formula	space group	system	functional	remark	smallest-magnitude principal value of the ⁶⁹Ga hyperfine tensor [MHz]	⁶⁹Ga principal hyperfine coupling constant (second largest in magnitude) [MHz]	⁶⁹Ga principal hyperfine coupling constant (largest in magnitude) [MHz]
gallium mononitride	-	Ca–Ge defect pair (CaGa–GeGa), charge +1, spin 1/2, about C1 symmetry, nucleus: Ga with 4 N at 1.93 to 1.95 Å, 3.37 Å from the atom with the most spin	DFT-HSE06	the isotropic part lacks core polarization	-10.1	-11.5	-11.9
zinc-blende GaAs	F-43m	Pd on Ga's site, charge 0, spin 3/2, about Td symmetry, nucleus: Ga with 4 As at 2.45 Å, 6.94 Å from the atom with the most spin, mean of 12 alike	DFT-HSE06	the ground state is unsure; the isotropic part lacks core polarization	-2.54	-2.67	-2.81